Calculated properties

bare TiN(100), tris(methylcyclopentadienyl)yttrium adsorbed, 1.16 nm² cell, gas at 10 Pa by transition-state theory on rev-vdW-DF2//r2SCAN+rVV10 (remark: not checked against measurements) -> base-10 logarithm of the equilibrium fractional coverage of the intact adsorbate at 250 °C, without reactions -5.9
non-crystalline HfO2 with 6.7 surface OH groups per square nanometer, reaction O-H* + InCp → O-In* + CpH (InCp = (cyclopentadienyl)indium) at a full inhibitor layer of (dimethylamino)trimethylsilane (bound by SiMe3(NMe2) + H* → SiC3H9* + C2H7N; 2.5 per nm²), surface cell area 1.19 nm² by optB88-vdW//r2SCAN+rVV10 (remark: not checked against measurements; one patch of a glass that a learned potential made) -> TS energy relative to separated reactants 0.32 eV, activation barrier from the adsorbed state 1.13 eV, ΔETS = ETS(with inhibitor) − ETS(without inhibitor), best site on each surface 0.47 eV, reaction energy from the separated reactants to the adsorbed products -0.62 eV, reaction energy from the separated reactants to the separated products -0.03 eV